Q: What does r2SCAN+rVV10 give for a free-standing (110) film of 8 cation layers cut from monoclinic (P21/c) Hf0.5Zr0.5O2 (Hf and Zr in alternate planes, with 1 HF taken up on each face per 38 Å² cell) (remark: not checked against measurements; sensitive to the arrangement of H)?
A: The effective coordination number in cation layer 1, counted from the surface with the higher vacuum level is 5.8, the effective coordination number in cation layer 2, counted from the surface with the higher vacuum level is 6.8, the effective coordination number in cation layer 3, counted from the surface with the higher vacuum level is 6.7, the effective coordination number in cation layer 4, counted from the surface with the higher vacuum level is 6.7, the effective coordination number in cation layer 5, counted from the surface with the higher vacuum level is 6.7 and the effective coordination number in cation layer 6, counted from the surface with the higher vacuum level is 6.7.

Task: estimate the r2SCAN+rVV10 result for a substrate-free ZrO2 film with a thickness of 8 cation layers, cut parallel to the (011) plane of the polar Pca21 crystal (polar c axis, -3% in-plane biaxial strain, unpassivated) (remark: not checked against measurements; it may have no barrier to the lower form; only metastable).
Answer: effective coordination number CN_eff for cation plane 1, starting from the surface with positive polarization charge 4.6, effective coordination number CN_eff for cation plane 2, starting from the surface with positive polarization charge 5.9, effective coordination number CN_eff for cation plane 3, starting from the surface with positive polarization charge 6.2, effective coordination number CN_eff for cation plane 4, starting from the surface with positive polarization charge 6.6, effective coordination number CN_eff for cation plane 5, starting from the surface with positive polarization charge 6.5 and effective coordination number CN_eff for cation plane 6, starting from the surface with positive polarization charge 6.7

Q: What does r2SCAN+rVV10 give for an unsupported (100) thin film of I41/amd anatase TiO2 with a thickness of 8 metal-atom layers (2 × (one O → 2 Cl) per face, 2×1 cell, 72 Å²) (remark: not checked against measurements)?
A: The effective coordination number (ECoN) of cation layer 1, counted from the surface (average of the two surfaces) is 5.0, the effective coordination number (ECoN) of cation layer 2, counted from the surface (average of the two surfaces) is 5.5, the effective coordination number (ECoN) of cation layer 3, counted from the surface (average of the two surfaces) is 5.8 and the effective coordination number (ECoN) of cation layer 4, counted from the surface (average of the two surfaces) is 5.9.

Task: estimate the r2SCAN+rVV10 result for a free-standing rutile (P42/mnm) GeO2(110) slab with 6 cation layers (pristine surface, (2×1) cell) (remark: not checked against measurements).
Answer: effective coordination number (ECoN) of cation layer 1, counted from the surface (average of the two surfaces) 5.3, effective coordination number (ECoN) of cation layer 2, counted from the surface (average of the two surfaces) 6.0 and effective coordination number (ECoN) of cation layer 3, counted from the surface (average of the two surfaces) 6.0